Computed values

Calculations on ordered Ta₀.₅Nb₀.₅S₂ (Pm, no. 6) with optPBE-vdW yield a V/N of 20 Å³/atom. Calculations on a two-dimensional crystal of InBiS (C2/m, no. 12) (2-layer slab) with rVV10 yield a CBM effective mass of 0.14 mₑ.